Calculated properties

La2Si3N4O3 (P-421m) by HSE03 => calculated lowest direct band-gap energy E_dir 4.491 eV
ordered Cd0.2Hg0.8S (I-4m2), neutral native mercury interstitial (Hg_i), 30 atoms per supercell by DFT-PBEsol => calculated energy separation between the highest filled and lowest empty states 0.000 eV
CaHF (F-43m), substitutional lanthanum impurity at the calcium site (La_Ca), site fraction 1/8 by DFT-r2SCAN => net spin magnetisation per cell 1 μ_B, maximum spin magnetic moment on a single atom 0.136 μ_B
PbSiGe2 (Pmn2_1) by PET-OMAD-S (machine-learned potential) (remark: without LO-TO splitting) => maximum zone-center phonon frequency (no LO-TO splitting) 365 cm^-1